Simulation summary

Crystal  Symmetry  Functional  Result
Ni₂PrSb₂  I4/mmm  r²SCAN  plasma frequency 4.33 eV; rms Fermi velocity 6.43 ×10⁵ m/s; resistivity times mean free path 17.4 ×10⁻¹⁶ Ω m²; lowest plasma frequency 4.21 eV; highest plasma frequency 4.56 eV; resistivity times mean free path along best axis 15.7 ×10⁻¹⁶ Ω m²
D03 GaFe₃  -  r²SCAN  plasma frequency 6.46 eV; rms Fermi velocity 3.80 ×10⁵ m/s; resistivity times mean free path 7.46 ×10⁻¹⁶ Ω m²; spin polarisation of current 80 %
Sc2GaBi  Cmcm  r²SCAN  plasma frequency 2.30 eV; rms Fermi velocity 3.34 ×10⁵ m/s; resistivity times mean free path 33.9 ×10⁻¹⁶ Ω m²; lowest plasma frequency 1.55 eV; highest plasma frequency 2.64 eV; resistivity times mean free path along best axis 26.8 ×10⁻¹⁶ Ω m²
CuAmOTe  P4/nmm  r²SCAN  plasma frequency 1.50 eV; rms Fermi velocity 1.82 ×10⁵ m/s; resistivity times mean free path 47.5 ×10⁻¹⁶ Ω m²; lowest plasma frequency 0.58 eV; highest plasma frequency 1.79 eV; resistivity times mean free path along best axis 34.9 ×10⁻¹⁶ Ω m²
In₃Nb₂Zr₄C₃  C2/c  r²SCAN  plasma frequency 2.24 eV; rms Fermi velocity 2.75 ×10⁵ m/s; resistivity times mean free path 31.0 ×10⁻¹⁶ Ω m²; lowest plasma frequency 1.82 eV; highest plasma frequency 2.51 eV; resistivity times mean free path along best axis 26.3 ×10⁻¹⁶ Ω m²
PtIrTaTi  I-4m2  r²SCAN  plasma frequency 4.92 eV; rms Fermi velocity 4.26 ×10⁵ m/s; resistivity times mean free path 9.71 ×10⁻¹⁶ Ω m²; lowest plasma frequency 4.41 eV; highest plasma frequency 5.16 eV; resistivity times mean free path along best axis 8.82 ×10⁻¹⁶ Ω m²
CaPd2Sb  R-3m  r²SCAN  plasma frequency 5.17 eV; rms Fermi velocity 7.11 ×10⁵ m/s; resistivity times mean free path 14.3 ×10⁻¹⁶ Ω m²; lowest plasma frequency 2.73 eV; highest plasma frequency 6.02 eV; resistivity times mean free path along best axis 11.2 ×10⁻¹⁶ Ω m²
Sn₂In₂Ir₃  C2/m  r²SCAN  plasma frequency 4.03 eV; rms Fermi velocity 4.50 ×10⁵ m/s; resistivity times mean free path 15.1 ×10⁻¹⁶ Ω m²; lowest plasma frequency 2.61 eV; highest plasma frequency 5.03 eV; resistivity times mean free path along best axis 9.54 ×10⁻¹⁶ Ω m²
Ga₃CoLa₃Si₂  P-62m  r²SCAN  plasma frequency 2.14 eV; rms Fermi velocity 3.71 ×10⁵ m/s; resistivity times mean free path 41.8 ×10⁻¹⁶ Ω m²; lowest plasma frequency 1.98 eV; highest plasma frequency 2.43 eV; resistivity times mean free path along best axis 31.7 ×10⁻¹⁶ Ω m²
InAu₁₁Ca  C2/m  r²SCAN  plasma frequency 5.17 eV; rms Fermi velocity 8.53 ×10⁵ m/s; resistivity times mean free path 16.7 ×10⁻¹⁶ Ω m²; lowest plasma frequency 4.50 eV; highest plasma frequency 5.87 eV; resistivity times mean free path along best axis 13.3 ×10⁻¹⁶ Ω m²
Ag₃Y₂  I4/mmm  r²SCAN  plasma frequency 4.26 eV; rms Fermi velocity 4.90 ×10⁵ m/s; resistivity times mean free path 14.3 ×10⁻¹⁶ Ω m²; lowest plasma frequency 4.06 eV; highest plasma frequency 4.36 eV; resistivity times mean free path along best axis 13.9 ×10⁻¹⁶ Ω m²
Au₄Mg₆Sr  P-6m2  r²SCAN  plasma frequency 4.63 eV; rms Fermi velocity 6.01 ×10⁵ m/s; resistivity times mean free path 15.8 ×10⁻¹⁶ Ω m²; lowest plasma frequency 3.65 eV; highest plasma frequency 6.13 eV; resistivity times mean free path along best axis 10.2 ×10⁻¹⁶ Ω m²
CuCaP₂  Cmcm  r²SCAN  plasma frequency 6.11 eV; rms Fermi velocity 10.0 ×10⁵ m/s; resistivity times mean free path 14.0 ×10⁻¹⁶ Ω m²; lowest plasma frequency 1.47 eV; highest plasma frequency 8.71 eV; resistivity times mean free path along best axis 7.59 ×10⁻¹⁶ Ω m²
La8RuRh3  C222  r²SCAN  plasma frequency 2.56 eV; rms Fermi velocity 3.15 ×10⁵ m/s; resistivity times mean free path 25.7 ×10⁻¹⁶ Ω m²; lowest plasma frequency 2.11 eV; highest plasma frequency 2.96 eV; resistivity times mean free path along best axis 21.0 ×10⁻¹⁶ Ω m²
BiAgGeTe₃  P2₁/m  r2SCAN+rVV10  plasma frequency 0.44 eV; rms Fermi velocity 2.33 ×10⁵ m/s; resistivity times mean free path 654 ×10⁻¹⁶ Ω m²; lowest plasma frequency 0.32 eV; highest plasma frequency 0.50 eV; resistivity times mean free path along best axis 534 ×10⁻¹⁶ Ω m²
In₃Au₄MgSr₂  P-4m2  r²SCAN  plasma frequency 4.69 eV; rms Fermi velocity 6.25 ×10⁵ m/s; resistivity times mean free path 15.0 ×10⁻¹⁶ Ω m²; lowest plasma frequency 4.09 eV; highest plasma frequency 4.96 eV; resistivity times mean free path along best axis 13.0 ×10⁻¹⁶ Ω m²